DFT results

PtN$_2$ [Pa$\bar{3}$, #205], Ge$_{\mathrm{N}}$, 1/16 substitution | r2SCAN | cell length a: 4.923 Å | mean dopant–nearest-neighbour distance: 1.772 Å | change in cell volume per atom: 6.508 %
Sr$_5$SSe$_4$ [I4/mmm, #139] | PET-OMat-S (machine-learned potential) | B$_0$: 41 GPa
ScZnGa$_5$ [P4/mmm, #123] | HSEsol | density of states N(E) averaged over approximately E$_F$ ± 0.4 eV: 0.296 states/eV per atom
Ti$_2$CrCN$_2$ [Immm, #71] | MACE-MPA-0 (machine-learned potential) | B$_0$: 249 GPa
Ag$_7$Cu$_2$ [R$\bar{3}$, #148], (10$\bar{1}$1) surface plane, thickness t = 8.3 Å | r2SCAN+rVV10 | density of states N(E) averaged over approximately E$_F$ ± 0.2 eV: 0.275 states/eV per atom
Ti$_6$CN$_2$ [P4$_2$/mnm, #136], (001) surface plane, thickness t = 13.7 Å | mBEEF (remark: doubtful: it includes the strain energy of another functional's geometry) | surface energy γ: 2.66 J/m²
InGa4PAs4 [Imm2] | PBEsol | ΔE$_f$: -0.29 eV atom⁻¹
AgZnGa [I4mm] | optB86b-vdW | density of states N(E) averaged over approximately E$_F$ ± 0.2 eV: 0.220 states/eV per atom | average Fermi velocity: 12.60 10⁵ m/s
Ti$_3$Ta$_2$NbRu$_6$ [P$\bar{3}$m1, #164], W$_{\mathrm{Ta}}$, 1/8 substitution | PBEsol | density of states N(E) averaged over approximately E$_F$ ± 0.4 eV: 1.071 states/eV per atom
Fr2LuAgBr6 [I4/mmm] | HSE06 | theoretical largest E$_g$ near the Fermi energy: 4.281 eV | theoretical occupied-unoccupied gap: 4.281 eV
Fe$_2$PtAu [P4/mmm, #123] | PBEsol (remark: without LO-TO splitting) | ω$_{max}$(Γ): 248 cm⁻¹
ZrS$_2$I$_2$ [C2/m, #12], two-dimensional (2D) nanosheet, 1-layer | HISS+SOC | valence band maximum below the vacuum level: 6.94 eV
Ga$_4$AlN$_2$As$_3$ [R3m, #160], neutral V$_{\mathrm{As}}$ (site 2 of 3), vs. pure elements, 30 atoms/cell | HSE06 (remark: doubtful: it includes the strain energy of another functional's geometry) | ΔE$_f$: 2.04 eV
Ag2SnTe3 [Cmc21] | r2SCAN | volume per atom: 33.7 Å3/atom
TiWMn$_4$ [F$\bar{4}$3m, #216], Mg$_{\mathrm{Ti}}$, 1/4 substitution | mBEEF | density of states N(E) averaged over approximately E$_F$ ± 0.4 eV: 1.228 states/eV per atom
Co$_4$NiCu [P$\bar{6}$, #174], neutral Co$_{\mathrm{Ni}}$, vs. pure elements, 36 atoms/cell | r2SCAN | ΔE$_f$: -0.05 eV
WRuB$_4$ [P$\bar{6}$m2, #187], vanadium-for-tungsten substitution, 1/4 substitution | PET-MAD-S 1.6 (machine-learned potential) | substitution energy E$_{sub}$: 0.14 eV
Ga$_4$PAs$_3$ [P3m1, #156], neutral P$_{\mathrm{Ga}}$ (site 6 of 8), vs. pure elements, 48 atoms/cell | r2SCAN | ΔE$_f$: 2.82 eV
CsNiC3N3S3 [P21/c] | HSE06 | theoretical largest E$_g$ near the Fermi energy: 3.334 eV | theoretical occupied-unoccupied gap: 3.334 eV | max. atomic spin moment m$_s$: 1.702 μB
AgCuSnTe$_3$ [P2$_1$/m, #11], (010) surface plane, thickness t = 4.3 Å | PBEsol | valence band maximum below the vacuum level: 4.61 eV
Cu3Au-type Pt$_3$Sn, Cu$_{\mathrm{Sn}}$, dopant: Cu, 25% | r2SCAN | cell length a: 3.985 Å | average distance from the impurity site to the 12 nearest atoms: 2.788 Å | change in cell volume per atom: -2.948 %
Cu6NbO8 [Fm-3m], neutral Cu vacancy, 30-atom cell | r2SCAN | density of states N(E) averaged over approximately E$_F$ ± 0.4 eV: 0.403 states/eV per atom
monoclinic MnCaCl4 [P2/m], two-dimensional crystal, 2 monolayers | optB86b-vdW+U | max. atomic spin moment m$_s$: 4.604 μB
PbF$_3$ [Fm$\bar{3}$m, #225] | r2SCAN | hole effective mass (harmonic mean over directions): 0.890 m0